Computed values

Task: estimate the rev-vdW-DF2 result for a 7-layer stack of MoSe2 in AbA BcB CaC AbA BcB CaC AbA stacking (sites lettered from the bottom, anions in capitals) (remark: not checked against measurements).
Answer: average electrostatic potential at the atoms of layer 2 relative to those of layer 1 (layers numbered from the bottom) -43.7 mV, average electrostatic potential at the atoms of layer 3 relative to those of layer 2 (layers numbered from the bottom) -55.0 mV, average electrostatic potential at the atoms of layer 4 relative to those of layer 3 (layers numbered from the bottom) -54.9 mV, average electrostatic potential at the atoms of layer 5 relative to those of layer 4 (layers numbered from the bottom) -54.9 mV, average electrostatic potential at the atoms of layer 6 relative to those of layer 5 (layers numbered from the bottom) -55.2 mV and average electrostatic potential at the atoms of layer 7 relative to those of layer 6 (layers numbered from the bottom) -63.7 mV

Q: What does rev-vdW-DF2 with spin-orbit coupling give for few-layer WS2 (N = 3, stacking order AbA BcB CbC) (stacking sequence read from the bottom up, capital letters denote anions) (remark: not checked against measurements)?
A: The average electrostatic potential at the atoms of layer 2 relative to those of layer 1 (layers numbered from the bottom) is -52.0 mV and the average electrostatic potential at the atoms of layer 3 relative to those of layer 2 (layers numbered from the bottom) is -8.9 mV.

Task: estimate the optB86b-vdW result for a 5-layer stack of MoS2 in AbA CaC AbA BcB CbC stacking (sites lettered from the bottom, anions in capitals) (remark: not checked against measurements).
Answer: average electrostatic potential at the atoms of layer 2 relative to those of layer 1 (layers numbered from the bottom) 65.5 mV, average electrostatic potential at the atoms of layer 3 relative to those of layer 2 (layers numbered from the bottom) -58.1 mV, average electrostatic potential at the atoms of layer 4 relative to those of layer 3 (layers numbered from the bottom) -59.6 mV and average electrostatic potential at the atoms of layer 5 relative to those of layer 4 (layers numbered from the bottom) -9.2 mV

Task: estimate the HSE06 on r²SCAN+rVV10 geometries result for 6L-WSe2 in the AbA–BcB–CaC–AbA–BcB–CaC stacking configuration (stacking sequence read from the bottom up, capital letters denote anions) (remark: not checked against measurements).
Answer: average electrostatic potential at the atoms of layer 2 relative to those of layer 1 (layers numbered from the bottom) -37.5 mV, average electrostatic potential at the atoms of layer 3 relative to those of layer 2 (layers numbered from the bottom) -46.2 mV, average electrostatic potential at the atoms of layer 4 relative to those of layer 3 (layers numbered from the bottom) -46.4 mV, average electrostatic potential at the atoms of layer 5 relative to those of layer 4 (layers numbered from the bottom) -46.6 mV and average electrostatic potential at the atoms of layer 6 relative to those of layer 5 (layers numbered from the bottom) -52.7 mV

Q: What does HSE06 on r²SCAN+rVV10 geometries give for a 4-layer stack of InSe in AbbA CaaC BccB CbbC stacking (sites lettered from the bottom, anions in capitals) (remark: not checked against measurements)?
A: The average electrostatic potential at the atoms of layer 2 relative to those of layer 1 (layers numbered from the bottom) is 13.2 mV, the average electrostatic potential at the atoms of layer 3 relative to those of layer 2 (layers numbered from the bottom) is -0.7 mV and the average electrostatic potential at the atoms of layer 4 relative to those of layer 3 (layers numbered from the bottom) is -14.1 mV.

Task: estimate the DFT (LDA) result for a 4-layer stack of BN in Ab Ba Ab Ba stacking (stacking sequence read from the bottom up, capital letters denote anions) (remark: not checked against measurements).
Answer: average electrostatic potential at the atoms of layer 2 relative to those of layer 1 (layers numbered from the bottom) 17.1 mV, average electrostatic potential at the atoms of layer 3 relative to those of layer 2 (layers numbered from the bottom) 0.0 mV and average electrostatic potential at the atoms of layer 4 relative to those of layer 3 (layers numbered from the bottom) -17.1 mV

Task: estimate the r²SCAN+rVV10 result for a 4-layer stack of H-MoTe2 in AbA BcB CbC BcB stacking (stacking sequence read from the bottom up, capital letters denote anions) (remark: not checked against measurements).
Answer: average electrostatic potential at the atoms of layer 2 relative to those of layer 1 (layers numbered from the bottom) -43.0 mV, interlayer electron transfer from layer 1 up to layer 2 1.43 ×10¹² cm⁻², average electrostatic potential at the atoms of layer 3 relative to those of layer 2 (layers numbered from the bottom) -1.1 mV, interlayer electron transfer from layer 2 up to layer 3 -0.02 ×10¹² cm⁻², average electrostatic potential at the atoms of layer 4 relative to those of layer 3 (layers numbered from the bottom) -6.7 mV and interlayer electron transfer from layer 3 up to layer 4 0.12 ×10¹² cm⁻²

Task: estimate the rev-vdW-DF2 with spin-orbit coupling result for a 3-layer stack of GaS in AbbA BccB AbbA stacking (stacking sequence read from the bottom up, capital letters denote anions) (remark: not checked against measurements).
Answer: average electrostatic potential at the atoms of layer 2 relative to those of layer 1 (layers numbered from the bottom) -9.6 mV and average electrostatic potential at the atoms of layer 3 relative to those of layer 2 (layers numbered from the bottom) 9.6 mV

Task: estimate the DFT (LDA) result for a stack of α-In2Se3-type In2S3 (fourfold side down), α-In2Se3-type In2S3 (fourfold side up) and α-In2Se3-type In2S3 (fourfold side down) (bottom to top) in AbBcA BaCcB CaAbC stacking (stacking sequence read from the bottom up, capital letters denote anions) (remark: not checked against measurements).
Answer: average electrostatic potential at the atoms of layer 2 relative to those of layer 1 (layers numbered from the bottom) 22.4 mV and average electrostatic potential at the atoms of layer 3 relative to those of layer 2 (layers numbered from the bottom) -9.2 mV